Simulation summary

Within DFT (PBEsol), CuMnAs (Pmm2) (-0.5% biaxial strain in the (001) plane) is found to have a longest center-to-vertex distance in the As coordination polyhedron of 2.608 Å and a (001) out-of-plane strain of 0.285 %. In3P2As (Pmm2) (+1% biaxial strain in the (001) plane) was studied in r2SCAN meta-GGA, where its longest center-to-vertex distance in the As coordination polyhedron equals 2.640 Å and its (001) out-of-plane strain equals -1.112 %. Within PBE+D3(BJ), CdAsTe3 (C2/m) (-2% biaxial strain in the (001) plane) is found to have a longest center-to-vertex distance in the As coordination polyhedron of 2.569 Å and a (001) out-of-plane strain of 1.096 %. Within r2SCAN meta-GGA, Ag3As (Pmm2) is found to have a longest center-to-vertex distance in the As coordination polyhedron of 2.998 Å. Within rev-vdW-DF2, Sn2AsF (Pmn21) is found to have a longest center-to-vertex distance in the As coordination polyhedron of 2.787 Å. In2AlAsSb2 (Imm2) (biaxially strained by -1.5% in the (001) plane) was studied in DFT (PBE), where its longest center-to-vertex distance in the As coordination polyhedron equals 2.704 Å and its (001) out-of-plane strain equals 1.544 %. Within PBE+D3(BJ), AlB5As6 (Amm2) is found to have a longest center-to-vertex distance in the As coordination polyhedron of 2.037 Å. RbKAs2F12 (P-1) (biaxially strained by +1.6% in the (001) plane) was studied in DFT (PBEsol), where its longest center-to-vertex distance in the As coordination polyhedron equals 1.757 Å and its (001) out-of-plane strain equals -1.111 %. arsenopyrite (FeAsS) (biaxially strained by -3% in the (100) plane) was studied in DFT-LDA, where its longest center-to-vertex distance in the As coordination polyhedron equals 2.364 Å and its (100) out-of-plane strain equals 1.184 %. Within DFT (PBEsol), Al7Ga2P3As6 (Cm) (-1.5% uniaxial deformation along [100]) is found to have a longest center-to-vertex distance in the As coordination polyhedron of 2.455 Å and an average Poisson strain of 0.390 %. Bi4AsTe4Cl (C2/m) (-2% biaxial strain in the (100) plane) was studied in PBE+D3(BJ), where its longest center-to-vertex distance in the As coordination polyhedron equals 3.015 Å and its (100) out-of-plane strain equals 2.303 %. Within DFT (PBEsol), AlBAs2 (Cm) (biaxially strained by +1.5% in the (001) plane) is found to have a longest center-to-vertex distance in the As coordination polyhedron of 2.625 Å and a (001) out-of-plane strain of -0.953 %. Within DFT (PBE), In7GaP4As4 (Pmm2) is found to have a longest center-to-vertex distance in the As coordination polyhedron of 2.666 Å. Ni2PAsS2 (P2_1) (biaxially strained by +1% in the (001) plane) was studied in DFT (PBE), where its longest center-to-vertex distance in the As coordination polyhedron equals 2.406 Å and its (001) out-of-plane strain equals -0.605 %. Within r2SCAN meta-GGA, AlGaAsP (Pmm2) (biaxially strained by -1.2% in the (010) plane) is found to have a longest center-to-vertex distance in the As coordination polyhedron of 2.432 Å and a (010) out-of-plane strain of 0.690 %. MgVAsO6 (Cm) (+1.5% uniaxial deformation along [001]) was studied in r2SCAN meta-GGA, where its longest center-to-vertex distance in the As coordination polyhedron equals 1.864 Å and its average Poisson strain equals -0.514 %.